Formula & Space group & System & Functional & Remark & Result & expt. \\
\hline
YSc2AlN4 & C2/m, monoclinic & - & PET-OMAD-S (machine-learned potential) & - & bulk modulus 189 GPa & - \\
Mg5S3Se2 & R3m & (11-20) surface, 8.2 Å film & PBE+D3(BJ) & doubtful: it includes the strain energy of another functional's geometry & surface formation energy 0.70 J/m² & - \\
Ga2NP(11-20) surface & P3m1, trigonal & 7.1 Å thin film & CHGNet 0.3.0 (machine-learned potential) & - & surface formation energy 0.21 J/m² & - \\
ZrSnSSe3 & Cm, monoclinic & Nb-on-Zr substitution (site 2 of 2), on 1 of 6 sublattice sites & PBE & doubtful: the moment doesn't fit the electron count, so bands are partly filled on this k-mesh & M_tot per cell 0.660 μ_B; largest atomic spin magnetic moment 0.223 μ_B & - \\
TaSiC2(11-20) surface & P63mc, hexagonal & 4.8 Å thin film & MACE-MPA-0 (machine-learned potential) & - & surface formation energy 1.78 J/m² & - \\
PbAl2S4 & Cccm & neutral S vacancy (site 2 of 2), 28-atom cell & r2SCAN & - & calculated widest gap in the density of states around EF 2.058 eV; calculated highest occupied to lowest unoccupied eigenvalue gap 2.058 eV & - \\
SnCd2F6(100) surface & I4/mmm, tetragonal & 7.9 Å thin film & optB88-vdW & doubtful: it includes the strain energy of another functional's geometry & surface formation energy 0.57 J/m² & - \\
MnTiP2 & P-3m1 & Se substituting for P, 25% Se & r2SCAN & - & density of electronic states g(E) within roughly 0.4 eV on either side of the Fermi level 0.431 states/eV per atom; spin polarisation in the vicinity of the Fermi level -5.74 %; M_tot per cell 8.089 μ_B; largest atomic spin magnetic moment 3.947 μ_B & - \\
hcp Cu & P63/mmc & (0001) surface, 10.5 Å film & PW91 & - & WF 4.44 eV & Cu (phase not stated): work function = 4.48 eV (mean of literature values, surface cleanliness less certain) \\
RbSO2F(001) surface & P21/m, monoclinic & 13.6 Å thin film & PBE0@PBE & - & valence band maximum below the vacuum level 7.73 eV & - \\
BiSbI6 & P312, trigonal & ultrathin sheet, 1 ML & PBE+D3(BJ) & - & formation energy per atom -0.65 eV per atom & - \\
VTaO4(100) surface & Cmmm, orthorhombic & 9.9 Å thin film & LDA & doubtful: it includes the strain energy of another functional's geometry & surface formation energy 1.43 J/m² & - \\